{"compound": "Sc2Ru3In", "space_group": "Cmmm", "method": "rev-vdW-DF2", "density of states within about 0.2 eV of the Fermi level [states/eV per atom]": 0.997}
{"compound": "copper aluminium ditelluride", "space_group": "R3m, No. 160", "system": "+3% uniaxial strain along [1-100]", "method": "PET-OMAD-S (machine-learned potential)", "lowest optical phonon at the zone centre (negative if imaginary) [cm⁻¹]": 36.72}
{"compound": "AgCu3Al2", "space_group": "Cmmm, No. 65", "method": "r²SCAN", "remark": "without LO-TO splitting", "top optical phonon [cm⁻¹]": 335}
{"compound": "K5PS", "space_group": "P4/mmm, No. 123", "method": "BEEF-vdW", "mean electron mass [electron masses]": 0.19}
{"compound": "Ta2AlC", "space_group": "R-3m", "method": "PET-MAD-S 1.6 (machine-learned potential)", "lowest optical phonon at the zone centre (negative if imaginary) [cm⁻¹]": 125.0}
{"compound": "ordered Hf0.75Zr0.25S1.25Te0.75", "space_group": "P3m1, No. 156", "method": "rVV10", "volume [Å³ per atom]": 25.9}
{"compound": "Ta5Cr", "space_group": "C2/m, No. 12", "system": "+1% uniaxial strain along [001]", "method": "HSE06", "density of states within about 0.2 eV of the Fermi level [states/eV per atom]": 0.835, "energy relative to the unstrained cell [meV/atom]": 0.895, "uniaxial stress, positive in tension [GPa]": 1.838}
{"compound": "LiZrRuSb", "space_group": "F-43m, No. 216", "method": "GGA-PBEsol", "static permittivity": 33.6}
{"compound": "ordered K1.5Na0.5Mo0.5W0.5O4", "space_group": "P3m1, No. 156", "system": "+1% uniaxial strain along [11-20]", "method": "SOGGA", "volume [Å³ per atom]": 17.1}
{"compound": "PdCu2Al", "space_group": "F-43m", "method": "r²SCAN", "remark": "without LO-TO splitting", "top optical phonon [cm⁻¹]": 283}
{"compound": "Ge3Si4", "space_group": "R3m, No. 160", "method": "HSE06", "theoretical smallest direct gap [eV]": 1.543}
{"compound": "Sn3Se4Te2", "space_group": "P-3m1, No. 164", "system": "+0.8% uniaxial strain along [11-20]", "method": "r2SCAN+D3(BJ)", "lowest optical phonon at the zone centre (negative if imaginary) [cm⁻¹]": 17.01}